compound	space group	system	method	calculated band gap [eV]
K₂TiBr₄I₂	C2/m	under 1.5 GPa pressure	DFT-r2SCAN	1.47
CaPb₂Hf₃O₉	Cmmm	-	BEEF-vdW	2.98
Pb₂ZnGe₂O₇	P-42₁m	under 6 GPa pressure	mBJ	3.44
C₄H₁₂F₂CuN₂₀	P4nc	-	HISS	5.00